Calculated properties

Calculations on tetragonal Pd<sub>2</sub>PtAu intermetallic (space group P4/mmm, No. 123) with HSE yield a volume of 15.6 Å³/atom.